Simulation summary

clean Ag(111) single-crystal surface, ordered monolayer of the phosphonic acid C6H7O3P (R-PO(OH)2 → RPO3H* + ½ H2, R = phenyl), areal density 3.47 nm⁻², 1-molecule supercell | BEEF-vdW on rev-vdW-DF2 geometries (remark: not checked against measurements) | per-molecule reaction energy ΔEr (from the uncoated surface and gaseous reactant, ΔEr < 0 favorable) -0.97 eV | bare-substrate work function 4.68 eV